DFT results

| Crystal | Symmetry | Functional | Result |
|---|---|---|---|
| CrCoSi | Pnma | r2SCAN | density 6.43 g/cm³; energy above competing phases -62 meV/atom; cohesive energy 4.68 eV/atom |
| SnSe₃ | P2₁/m | r2SCAN+rVV10 | plasma frequency along a 1.45 eV; plasma frequency along b 1.53 eV; plasma frequency along c 0.97 eV; highest plasma frequency of any direction 1.53 eV |
| ordered YSe₀.₇₅S₀.₂₅ | I4/mmm | r2SCAN | magnetic moment 0.00 μB/atom |
| Ti₈C₅ | R-3m | PBEsol | formation energy -0.80 eV/atom |